When Pd2In2Al in P-3m1, no. 164 is calculated with r²SCAN, the bulk modulus B is 118 GPa.

When AgS2 in P2/c, no. 13 is calculated with r²SCAN, the DOS at the Fermi level is 0.15 per eV per atom.